compound; space group; case; theory; remark; result
an extra Co atom in amorphous SiOCN with 11% H; -; Fermi level at mid-gap; HSE06 on r2SCAN geometries; "not checked against measurements; the glass is a bond-switching model"; charge state with the lowest formation energy 0.00 e
an extra Mg atom in hydrogenated amorphous silicon nitride (SiN:H) with 20% H; -; Fermi level at mid-gap; r2SCAN meta-GGA; "not checked against measurements; the glass is a bond-switching model; no lower charge was tried; the guest binds to a flaw of the glass in some cells"; charge state with the lowest formation energy 0.00 e
interstitial Cu in amorphous Nb2O5; -; εF = Eg/2, referenced to the VBM; r2SCAN meta-GGA; "not checked against measurements; a learned potential made the glass"; charge state with the lowest formation energy 2 e
interstitial Ir in amorphous HfSiO4; -; εF = Eg/2, referenced to the VBM; PBEsol on r2SCAN geometries; "not checked against measurements; a learned potential made the glass"; charge state with the lowest formation energy 1 e
interstitial Al in amorphous Sc2O3; -; εF = Eg/2, referenced to the VBM; r2SCAN meta-GGA; "not checked against measurements; a learned potential made the glass"; charge state with the lowest formation energy 3 e
extra Sr atom in OSG (SiCOH) with a methyl group on every Si; -; εF = Eg/2, referenced to the VBM; r2SCAN meta-GGA; "not checked against measurements; the glass is a bond-switching model"; charge state with the lowest formation energy 2 e
interstitial Rh in amorphous SiO2; -; εF = Eg/2, referenced to the VBM; r2SCAN+rVV10 on r2SCAN geometries; "not checked against measurements; a learned potential made the glass"; charge state with the lowest formation energy 1 e
interstitial Mo in amorphous Al2O3; -; εF = Eg/2, referenced to the VBM; HSE06 on r2SCAN geometries; "not checked against measurements; a learned potential made the glass; a higher charge may be more stable"; charge state with the lowest formation energy 3 e
an extra Au atom in hydrogenated amorphous silicon, with 10% H; -; Fermi level at mid-gap; r2SCAN+rVV10 on r2SCAN geometries; "not checked against measurements; a learned potential made the glass; no lower charge was tried"; charge state with the lowest formation energy -1 e
extra Bi atom in organosilicate glass (SiCOH) with CH2 as a quarter of its bridges; -; εF = Eg/2, referenced to the VBM; HSE06 on r2SCAN geometries; "not checked against measurements; the glass is a bond-switching model"; charge state with the lowest formation energy 0.00 e
an extra Rh atom in amorphous HfO2; -; Fermi level at mid-gap; HSE06 on r2SCAN geometries; "not checked against measurements; a learned potential made the glass"; charge state with the lowest formation energy 1 e
an extra Al atom in amorphous Nb2O5; -; Fermi level at mid-gap; PBEsol on r2SCAN geometries; "not checked against measurements; a learned potential made the glass"; charge state with the lowest formation energy 3 e
interstitial Ru in amorphous InGaZnO4; -; εF = Eg/2, referenced to the VBM; r2SCAN meta-GGA; "not checked against measurements; a learned potential made the glass; the cell was lower at charge +3, which isn't counted"; charge state with the lowest formation energy 4 e
Si; Fd-3m, No. 227; V dopant at an Si lattice site, 1/2⟨110⟩{001} Lomer edge dislocation,, Burgers vector 1/2⟨110⟩, line along ⟨110⟩, glide plane (001), core structure: 5/7 ring, one defect per 15.4 Å of line; HSE06 on r2SCAN geometries; "not checked against measurements; the crystal between the cell's cores is strongly sheared"; "stable q (core site, EF − EV = Eg/2) -1 e; equilibrium charge state q in the bulk for EF = E_VBM + Eg/2 -1 e; ε(0/-1) − E_VBM in the bulk 0.23 eV"
one additional Zn atom in a densified amorphous SiO2 network; -; εF = Eg/2, referenced to the VBM; DD-PBE0 on r2SCAN geometries; "not checked against measurements; the glass is a bond-switching model; no lower charge was tried"; charge state with the lowest formation energy 2 e
one Co atom dissolved in the fluorosilicate dielectric (SiOF) with 7% F; -; εF = Eg/2, referenced to the VBM; HSE06 on r2SCAN geometries; "not checked against measurements; the glass is a bond-switching model"; charge state with the lowest formation energy 1 e